Computed values

Q: What does AM05 give for MnCoPdNi in Pmm2?
A: The N(E) within ~0.2 eV of EF is 0.922 states/eV per atom, the mean carrier speed at the Fermi energy is 2.462 10⁵ m/s, the near-EF spin polarization is -34.40 % and the largest atomic spin magnetic moment is 3.222 Bohr magnetons.

Task: estimate the RPBE result for the (10-10) surface of AuCuSn2 in P-3m1 (11.0 Å film) (remark: doubtful).
Answer: N(E) within ~0.2 eV of EF 0.468 states/eV per atom